Computed values

ligand-exchange intermediate for TaCl5(g) + Ga(CH3)3(g) → Ta(CH3)Cl4(g) + Ga(CH3)2Cl(g), singlet state, old and new bonds both present by ωB97X-D3(BJ) -> Ga–Cl distance (bond formed in the reaction) 2.33 Å, MBO of the Ga–Cl bond that forms in the reaction 0.48